DFT results

| compound | system | method | calculated bandgap (at the transition state) [eV] |
|---|---|---|---|
| HfO₂ (polar orthorhombic Pca2₁) doped with Mg on 3.12% of the cation sublattice and charge-balanced by vacancies on 1.56% of O sites | ε = -2% (biaxial), (001) film, Hf₃₁MgO₆₃ SQS supercell, uniform P reversal, oxygen moving across the cation planes via a Pbcm structure | HSE06 on r²SCAN+rVV10 geometries | 5.14 |